Simulation summary

transition-state theory on rev-vdW-DF2//r²SCAN+rVV10 gives the reaction Mo(CO)6 → Mo(CO)5* + CO on methylated amorphous SiO2 (a model of SiOCH), with 2.8 Si-CH3 and 1.4 OH per nm² (1.45 nm² cell, gas at 10 Pa) (remark: this method missed its lab check on sticking probabilities; one patch of a glass that a learned potential made; the slab may have a lower form) a log10 of the net rate per site in s⁻¹ at 150 °C, ignoring competing reactions of -10.4, a log10 of the net rate per site in s⁻¹ at 250 °C, ignoring competing reactions of -8.3, a log10 of the net rate per site in s⁻¹ at 350 °C, ignoring competing reactions of -6.9 and a log10 of the net rate per site in s⁻¹ at 450 °C, ignoring competing reactions of -5.8.

transition-state theory on r²SCAN+rVV10 predicts that the reaction C11H19O2* + H2O → Hthd + OH* at a full inhibitor layer of 2,2,6,6-tetramethyl-3,5-heptanedione (enol) (bound by Hthd → C11H19O2* + ½ H2; 1.3 per nm²) on clean W(110) surface (1.48 nm² supercell, gas pressure 10 Pa) (remark: this method missed its lab check on layers' densities and losses; a higher saddle may lie on the way) has a log10 of the net rate per site in s⁻¹ at 150 °C, ignoring competing reactions of -25.0, a log10 of the net rate per site in s⁻¹ at 250 °C, ignoring competing reactions of -18.6, a log10 of the net rate per site in s⁻¹ at 350 °C, ignoring competing reactions of -14.2 and a log10 of the net rate per site in s⁻¹ at 450 °C, ignoring competing reactions of -11.0.

transition-state theory on rev-vdW-DF2//r²SCAN+rVV10 gives the reaction [C6H6N]* + AlMe2(OiPr) → Me* + [C6H6N]AlMe(OiPr) (AlMe2(OiPr) = isopropoxodimethylaluminium) at a full inhibitor layer of aniline (bound by aniline + OH* → C6H6N* + H2O; 4.5 per nm²) on amorphous Al$_2$O$_3$ surface with an OH density of 7.2 nm⁻² (1.11 nm² supercell, gas pressure 10 Pa) (remark: not checked against measurements; a higher saddle may lie on the way; an unconfirmed saddle; one patch of a glass that a learned potential made; the slab has a lower form; with estimated vibrations) a log10 of the net rate per site in s⁻¹ at 150 °C, ignoring competing reactions of -36.1, a log10 of the net rate per site in s⁻¹ at 250 °C, ignoring competing reactions of -30.2 and a log10 of the net rate per site in s⁻¹ at 350 °C, ignoring competing reactions of -26.1.

transition-state theory on rev-vdW-DF2//r²SCAN+rVV10 gives the reaction [C4H9S]* + Hf(OiPr)4 → OiPr* + [C4H9S]Hf(OiPr)3 (Hf(OiPr)4 = tetraisopropoxohafnium) at a full inhibitor layer of butanethiol (bound by BuSH → C4H9S* + ½ H2; 5.7 per nm²), less one molecule per cell, on clean Ru(0001) surface (1.57 nm² supercell, gas pressure 10 Pa) (remark: not checked against measurements; a structure isn't fully relaxed; from a constrained structure, not a true saddle; the final products' energy is unknown; with estimated vibrations) a log10 of the net rate per site in s⁻¹ at 150 °C, ignoring competing reactions of -58.7, a log10 of the net rate per site in s⁻¹ at 250 °C, ignoring competing reactions of -48.4 and a log10 of the net rate per site in s⁻¹ at 350 °C, ignoring competing reactions of -41.4.

transition-state theory on rev-vdW-DF2//r²SCAN+rVV10 predicts that the reaction MoO2Cl2 → MoO2Cl* + Cl* at a full inhibitor layer of 3-hexyne (bound by hexyne → C6H9* + ½ H2; 3.3 per nm²), less one molecule per cell, on clean Mo(110) surface (1.54 nm² supercell, gas pressure 10 Pa) (remark: not checked against measurements; an unconfirmed saddle; other bonds change too; the product can fall back, so it assumes a further step that takes 1 s; with estimated vibrations) has a log10 of the net rate per site in s⁻¹ at 250 °C, ignoring competing reactions of 0.6, a log10 of the net rate per site in s⁻¹ at 400 °C, ignoring competing reactions of 0.4 and a log10 of the net rate per site in s⁻¹ at 550 °C, ignoring competing reactions of 0.4.

transition-state theory on r²SCAN+rVV10 predicts that the reaction HfCl4 → HfCl3* + Cl* at a full inhibitor layer of hexanethiol (bound by HexSH + OH* → C6H13S* + H2O; 4.2 per nm²), less one molecule per cell, on amorphous HfO$_2$ surface with an OH density of 6.7 nm⁻² (1.19 nm² supercell, gas pressure 10 Pa) (remark: not checked against measurements; an unconfirmed saddle; one patch of a glass that a learned potential made; the product can fall back, so it assumes a further step that takes 1 s; with estimated vibrations) has a log10 of the net rate per site in s⁻¹ at 150 °C, ignoring competing reactions of -8.6, a log10 of the net rate per site in s⁻¹ at 250 °C, ignoring competing reactions of -6.9 and a log10 of the net rate per site in s⁻¹ at 350 °C, ignoring competing reactions of -5.7.

transition-state theory on r²SCAN+rVV10 predicts that the reaction N-H* + HfCl4 → N-HfCl3* + HCl at a full inhibitor layer of HCOOH (bound by HCOOH + NH2* → CHO2* + NH3; 4.3 per nm²) on a-Si$_3$N$_4$ with an areal density of 4.3 per nm² for NH$_2$ and 4.3 per nm² for NH (1.16 nm² supercell, gas pressure 10 Pa) (remark: not checked against measurements; its edge-sharing tetrahedra may be unusually reactive; one patch of a glass that a learned potential made; the slab has a lower form; with estimated vibrations) has a log10 of the net rate per site in s⁻¹ at 150 °C, ignoring competing reactions of -9.3, a log10 of the net rate per site in s⁻¹ at 250 °C, ignoring competing reactions of -5.0 and a log10 of the net rate per site in s⁻¹ at 350 °C, ignoring competing reactions of -2.3.

transition-state theory on r²SCAN+rVV10 predicts that the reaction Mo(NMe2)4 → C8H23MoN4* + H* (by C-H scission, on the surface's metal atoms; Mo(NMe2)4 = tetrakis(dimethylamido)molybdenum) at a full inhibitor layer of butanethiol (bound by BuSH → C4H9S* + ½ H2; 5.6 per nm²), less one molecule per cell, on bare TiN(100) surface (1.78 nm² supercell, gas pressure 10 Pa) (remark: not checked against measurements; from a constrained structure, not a true saddle; its electronic state is in doubt; the final products' energy is unknown; the inhibitors move aside, over an unknown barrier; the reference layer relaxed to a lower form; with estimated vibrations) has a log10 of the net rate per site in s⁻¹ at 150 °C, ignoring competing reactions of -44.2, a log10 of the net rate per site in s⁻¹ at 250 °C, ignoring competing reactions of -37.1 and a log10 of the net rate per site in s⁻¹ at 350 °C, ignoring competing reactions of -32.2.

transition-state theory on optB88-vdW//r²SCAN+rVV10 predicts that the reaction Si-H* + Mo(cht)(CO)3 → Si-Mo(CO)3(cht·H)* (Mo(cht)(CO)3 = tricarbonyl(cycloheptatriene)molybdenum) on Si(100)-(2×1) with H-Si-Si-H surface dimers (one H per dimer atom) (1.18 nm² supercell, gas pressure 10 Pa) (remark: r2SCAN+rVV10 missed its lab check on sticking probabilities; the product can fall back, so it assumes a further step that takes 1 s) has a log10 of the net rate per site in s⁻¹ at 150 °C, ignoring competing reactions of -12.1, a log10 of the net rate per site in s⁻¹ at 250 °C, ignoring competing reactions of -12.6, a log10 of the net rate per site in s⁻¹ at 350 °C, ignoring competing reactions of -12.9 and a log10 of the net rate per site in s⁻¹ at 450 °C, ignoring competing reactions of -13.1.

transition-state theory on r²SCAN+rVV10 gives the reaction MoO2Cl* + H2 → (MoO2Cl·H2)* (with its H-H bond parted) on amorphous MoO3 with 4.1 OH per nm² (a model of molybdenum's native oxide), carrying the product of O-H* + MoO2Cl2 → O-MoO2Cl* + HCl (1.46 nm² supercell, gas pressure 10 Pa) (remark: not checked against measurements; a structure isn't fully relaxed; one patch of a glass that a learned potential made; the path was followed in a higher electronic state; the precursor's own reaction is doubtful; with estimated vibrations) a log10 of the net rate per site in s⁻¹ at 150 °C, ignoring competing reactions of -17.3, a log10 of the net rate per site in s⁻¹ at 250 °C, ignoring competing reactions of -13.5, a log10 of the net rate per site in s⁻¹ at 350 °C, ignoring competing reactions of -10.9 and a log10 of the net rate per site in s⁻¹ at 450 °C, ignoring competing reactions of -9.1.

transition-state theory on optB88-vdW//r²SCAN+rVV10 predicts that the reaction Ru(EtCp)2 → C14H17Ru* + H* (by C-H scission; Ru(EtCp)2 = bis(ethylcyclopentadienyl)ruthenium) at a full inhibitor layer of aniline (bound by aniline + OH* → C6H6N* + H2O; 4.2 per nm²) on Cu$_2$O(100) with a bridging OH density of 5.6 nm⁻², as a model of the native oxide on Cu (1.43 nm² supercell, gas pressure 10 Pa) (remark: not checked against measurements; a surface atom is drawn up, over an unknown barrier; from a constrained structure, not a true saddle; the final products' energy is unknown; with estimated vibrations) has a log10 of the net rate per site in s⁻¹ at 150 °C, ignoring competing reactions of -32.2, a log10 of the net rate per site in s⁻¹ at 250 °C, ignoring competing reactions of -26.1 and a log10 of the net rate per site in s⁻¹ at 350 °C, ignoring competing reactions of -21.9.

transition-state theory on HSE06-D3(BJ)//r²SCAN+rVV10 gives the reaction O-H* + Ru(tmm)(CO)3 → O-Ru(CO)3(tmm·H)* (Ru(tmm)(CO)3 = tricarbonyl(trimethylenemethane)ruthenium) at a full inhibitor layer of trimethoxy(propyl)silane (bound by Si(nPr)(OMe)3 + H* → SiC5H13O2* + CH4O; 2.3 per nm²), less one molecule per cell, on hydroxylated m-ZrO$_2$(-111), bridging OH coverage 4.5 nm⁻² (1.33 nm² supercell, gas pressure 10 Pa) (remark: not checked against measurements; from a constrained structure, not a true saddle; the product can fall back, so it assumes a further step that takes 1 s; the true top may be higher; with estimated vibrations) a log10 of the net rate per site in s⁻¹ at 150 °C, ignoring competing reactions of -10.3, a log10 of the net rate per site in s⁻¹ at 250 °C, ignoring competing reactions of -10.2 and a log10 of the net rate per site in s⁻¹ at 350 °C, ignoring competing reactions of -10.7.